DFT results

Formula, Space group, Theory, Remark, net magnetic moment μ [μB per atom]
RbLiHg2Sb2, P-3m1, r²SCAN, -, 0.00
cesium zinc phosphate, Pnma, r²SCAN, -, 0.00
RbTaPdAs2, P3m1, r2SCAN+rVV10, -, 0.00
MgPdAl, Pnma, r²SCAN, -, 0.00
(H3O)UVO6, P21/c, r2SCAN+rVV10, -, 0.00
Ba4Nb7O15, P4/mmm, r²SCAN, -, 0.00
LuPaO4, R-3m, r²SCAN, -, 0.00
CsCu2S2, I4/mmm, r²SCAN, -, 0.00
Cu2CdGeO4, C222, HSE, -, 0.00
TaAlB4, P6/mmm, r²SCAN, -, 0.00
Li2RuONCl5, Pmn21, r²SCAN, -, 0.00
Li2AlBS4, I-4, r2SCANh, -, 0.00
TaRhGe, Pnma, r²SCAN, -, 0.00
Y3InBr3, Pm-3m, r2SCAN+rVV10, -, 0.00
YNi2Ir3, P6/mmm, r²SCAN, -, 0.00
YPtSi, I41md, r²SCAN, -, 0.00
RbScBrCl2, Cmcm, r2SCAN+rVV10, -, 0.00
1T-ZrSe2, P-3m1, r2SCAN+rVV10, -, 0.00
lithium orthoniobate, I-42m, r²SCAN, -, 0.00
Ti2O3(OH)2·2H2O, C2/m, r2SCAN+rVV10, -, 0.00
D1a WNi4, -, r²SCAN, -, 0.00
InGaSbSe2, R-3m, r2SCAN+rVV10, -, 0.00
GaTeCl, P213, r2SCAN+rVV10, -, 0.00
CaLaAgCd, P4mm, r²SCAN, the magnetic order is undecided, 0.04